Q: What does GGA-PBEsol give for LaSiGeTaO8 (space group I-4m2) (-1.5% biaxial strain in the (100) plane)?
A: The cell volume per atom is 12 Å³ per atom.